r²SCAN gives CdMgSSe (P3m1, trigonal) (+1.5% uniaxial strain along [1-100]) an effective mass of electrons of 0.19 m₀.
PBE predicts that GeO4Si (P21, monoclinic) has an effective mass of electrons of 0.59 m₀.
PBE gives cubic LaAlO3 (Pm-3m) (+4.5% biaxial strain in the (111) plane) an effective mass of electrons of 0.63 m₀.
PBE predicts that CuN2RbTi (P-4m2, tetragonal) (+1.5% uniaxial strain along [100]) has an effective mass of electrons of 0.41 m₀.
PBEsol predicts that Ga6NP5 (C222) (remark: doubtful) has an effective mass of electrons of 0.12 m₀.
LDA gives Ca2Bi2Se5 (P-3m1) (on the lattice of Pb2Bi2Se5) an effective mass of electrons of 0.19 m₀.
revPBE gives AlGaInN3 (Imm2, orthorhombic) (remark: doubtful) an effective mass of electrons of 0.26 m₀.
r²SCAN gives CdHgZn3S5 (R3m) (+1.6% biaxial strain in the (0001) plane) an effective mass of electrons of 0.15 m₀.
r²SCAN predicts that C8Si7Sn (Cm, monoclinic) (remark: doubtful) has an effective mass of electrons of 0.35 m₀.
MS2 predicts that Br3Ca2Cl3Cs2 (Pmm2, orthorhombic) has an effective mass of electrons of 0.38 m₀.
PBE predicts that Ba4O15SrZr5 (Cmmm, orthorhombic) (+2.25% biaxial strain in the (001) plane) has an effective mass of electrons of 0.53 m₀.
PBEsol gives PbBi2HfO6 (Pmm2) an effective mass of electrons of 0.59 m₀.